Computed values

Calculations on SrCa3Al8 (R3m, rhombohedral) with DFT-r2SCAN yield a width of hyperbolic range of 0.00 eV and a mean interband ε2 from 800 to 2500 nm of 29.
With DFT-HSE06, we obtain for Na6CaI8 (Fm-3m, cubic) a computed least direct gap of 4.88 eV, a computed band gap with spin-orbit coupling of 4.51 eV and a computed least direct gap with spin-orbit coupling of 4.51 eV.
With r2SCAN+SOC, we obtain for VRh2Zn (Pmmm) a magnetic anisotropy constant of 0.27 MJ/m³ and a magnetic anisotropy energy of 0.091 meV per magnetic atom.
Calculations on Fe7Sb10O18Br8 (P-1, triclinic) with r2SCAN+U+rVV10 yield a gap slope with pressure of -57.4 meV/GPa, a computed gap slope with log volume of 1.62 eV, a computed least direct gap slope with log volume of 1.62 eV, a log moment slope with log volume of 0.01 and a hydrostatic bulk modulus of 28.2 GPa.
With r2SCAN+rVV10, we obtain for LiBr7 (P-1, triclinic) an electron mass (along a) of 0.10 m_e, an electron mass (normal to the ab plane) of 17 m_e and an electron mass (at 4° from the normal to the ac plane) of 28 m_e.
With DFT-r2SCAN, we obtain for Y2Fe7 (R-3m, rhombohedral) a resistivity times mean free path along worst axis of 25.6 ×10⁻¹⁶ Ω m² and a spin polarisation of current of 65 %.
Calculations on alpha-Pu2O3 with DFT-r2SCAN yield a nearest neighbours (Pu–O) of 2.31 Å.
With DFT-r2SCAN, we obtain for Ba2PdIn4Ga3 (P-4m2, tetragonal) a field gradient Vzz (Ba) of -2.66 ×10²¹ V/m², a field gradient's asymmetry (Ba) of 0.63, a quadrupole coupling size (Ba) of 15.2 MHz and a highest NQR line (Ba) of 8.07 MHz.
Calculations on HfAu9 (C2/m, monoclinic) with DFT-r2SCAN yield an absorption of a small sphere in water (400 to 700 nm) of 17 μm²/μm³ and an absorption of a small sphere in water (700 to 1350 nm) of 4.1 μm²/μm³.
With DFT-HSE06, we obtain for Rb4Np3PuS8 (R-3m, rhombohedral) a computed band gap of 1.79 eV.
With r2SCAN+rVV10, we obtain for Rb5AuCl4 (I4/mmm) an electron density of states mass of 1.5 m_e, an effective density of conduction states at 300 K of 4.6e+19 per cm³, a distance to the next conduction band of 1.03 eV, a hole mass of 1.1 m_e, a hole density of states mass of 2.9 m_e and an effective density of valence states at 300 K of 1.2e+20 per cm³.
With DFT-r2SCAN, we obtain for SrFe2Ga3 (Cmcm, orthorhombic) a nearest neighbours (Fe–Ga) of 2.49 Å and a nearest neighbours (Sr–Ga) of 3.21 Å.
Calculations on CaLaCrMoO6 (Pc) with r2SCAN+U yield a shear modulus of 84.5 GPa, a Young's modulus of 220 GPa, a Poisson ratio of 0.30, a density of 5.87 g/cm³, a hydrostatic bulk modulus of 186 GPa and a universal anisotropy index of 0.34.
With DFT-r2SCAN, we obtain for the 193Ir nuclear gamma resonance (NGR) spectrum of K2IrO4 (C2/m, monoclinic) an isomer shift against Ir metal (Ir) of 1.02 mm/s.
Calculations on hexagonal OsB2 with DFT-r2SCAN yield a mean interband ε2 from 800 to 2500 nm of 25.
Calculations on MgZnCoF6 (P-31c, trigonal) with r2SCAN+U yield an elastic constant (C11) of 171 GPa, an elastic constant (C12) of 84.8 GPa, an elastic constant (C13) of 81.3 GPa, an elastic constant (C33) of 122 GPa, an elastic constant (C44) of 60.3 GPa and an elastic constant (C15) of -3.3 GPa.